We ran r2SCAN on ScRhTe (space group P6_3mc) and found that its shear modulus is 48 GPa and its tensile modulus is 127 GPa.
We ran r2SCAN+rVV10 on Sr2Pd2In (space group C2/c) and found that its shear modulus is 25 GPa and its tensile modulus is 65 GPa.
When Sr2Sc7Hf2In3C3O2 (space group P4mm) is calculated with r2SCAN, the shear modulus is 52 GPa and the tensile modulus is 128 GPa.
When ScTaGe (space group P-62m) is calculated with r2SCAN, the shear modulus is 64 GPa and the tensile modulus is 164 GPa.
When ordered Sn0.5Si0.5O2 (space group Cmcm) is calculated with PBEsol, the shear modulus is 66 GPa and the tensile modulus is 163 GPa.
When gallium telluride (GaTe) (space group R-3m) is calculated with r2SCAN+rVV10, the shear modulus is 17 GPa and the tensile modulus is 43 GPa.
When ordered Cs0.75Rb0.25Sc3Hf2N6 (space group P-3m1) is calculated with r2SCAN, the shear modulus is 105 GPa and the tensile modulus is 260 GPa.
When Hf2Zr2NbC4N (space group R-3m) is calculated with r2SCAN, the shear modulus is 194 GPa and the tensile modulus is 465 GPa.